First-principles data

r²SCAN+rVV10 run on HgPbPd2(110) surface (Fm-3m) finished: γ_surf = 0.94 J m⁻²
r²SCAN run on BIrMn3(100) surface (Pm-3m) (remark: perhaps lowered by a distortion) finished: γ_surf = 1.53 J m⁻²
r²SCAN+rVV10 run on CaHgSn(112) surface (Pnma) finished: γ_surf = 0.73 J m⁻²
r²SCAN run on GeLa2MgO6(001) surface (Fdd2) finished: γ_surf = 1.36 J m⁻²
r²SCAN run on Ni2In-type SrF2 (P63/mmc), (0001) surface (remark: perhaps lowered by a distortion) finished: γ_surf = 0.43 J m⁻² [experiment: SrF2 (fluorite, Fm-3m): surface energy = 0.356 J/m² (controlled cleavage)]
r²SCAN run on LuMgN5SrZr2(0001) surface (R3m) (remark: may be polar) finished: γ_surf = 1.65 J m⁻²
r²SCAN+rVV10 run on CoZn2Sn (P42/mnm), (101) surface, no spin finished: γ_surf = 1.39 J m⁻²
r²SCAN+rVV10 run on FPb2Sb(01-12) surface (R-3m) finished: γ_surf = 0.39 J m⁻²
r²SCAN run on Fe6MoTi2(11-26) surface (R-3m) finished: γ_surf = 2.65 J m⁻²
r²SCAN run on BaO6(110) surface (C2/c) finished: γ_surf = 0.19 J m⁻²
GGA-PBEsol run on AlMn2Nb(331) surface (Fm-3m) finished: γ_surf = 2.78 J m⁻²
r²SCAN run on V2Fe4ZnSi (P4/mmm), (201) surface finished: γ_surf = 2.51 J m⁻²
r²SCAN run on AlMn3Nb2(10-13) surface (P63/mmc) finished: γ_surf = 2.32 J m⁻²
r²SCAN run on B3NiTi2(0001) surface (R-3m), treated as non-magnetic finished: γ_surf = 1.60 J m⁻²
r²SCAN run on ThMnCoSn2 (P4/nmm), (100) surface finished: γ_surf = 1.14 J m⁻²
r²SCAN+U run on CdMnO3(01-15) surface (R-3c) (remark: may be polar) finished: γ_surf = 1.25 J m⁻²
r²SCAN+U run on AlCuLa2O6(01-18) surface (R32) finished: γ_surf = 1.37 J m⁻²
r²SCAN run on In3Li3Sn5(110) surface (P-43m) finished: γ_surf = 0.55 J m⁻²
r²SCAN run on Ni9SiTi2(0001) surface (R-3m), treated as non-magnetic finished: γ_surf = 2.09 J m⁻²
r²SCAN run on Ga2MnMoRu3Ti(100) surface (Cmme) finished: γ_surf = 2.25 J m⁻²
r²SCAN run on Sr4MgPdSi2 (I4/mcm), (211) surface finished: γ_surf = 0.56 J m⁻²
r²SCAN run on Bi2UO6 (bismuth uranate) (P-3m1), (11-20) slab finished: γ_surf = 0.61 J m⁻²
r²SCAN+rVV10 run on SiF4 (silicon tetrafluoride) (I-43m), (111) slab finished: γ_surf = 0.13 J m⁻²
r²SCAN run on B8BeNb4SiV12(001) surface (P4/mcc) finished: γ_surf = 2.99 J m⁻²
r²SCAN run on Fe2Co4GaSi (P4/mmm), (100) surface finished: γ_surf = 2.37 J m⁻²
r²SCAN run on MnFe2IrB2 (I41md), (001) surface finished: γ_surf = 2.42 J m⁻²
r²SCAN run on HfMn4Ti(20-25) surface (R3m) finished: γ_surf = 2.27 J m⁻²
r²SCAN run on PPd4(011) surface (Pm) finished: γ_surf = 1.29 J m⁻²
r²SCAN run on Br3RbSr(010) surface (Pnma) finished: γ_surf = 0.21 J m⁻²
r²SCAN run on InRhF6 (R-3), (01-15) surface finished: γ_surf = 1.06 J m⁻²
GGA-PBEsol run on Mn8Ti3Zr(10-13) surface (P3m1), treated as non-magnetic finished: γ_surf = 3.07 J m⁻²
r²SCAN run on Gd2Si2O7 (gadolinium pyrosilicate) (P21/c), (001) slab finished: γ_surf = 0.87 J m⁻²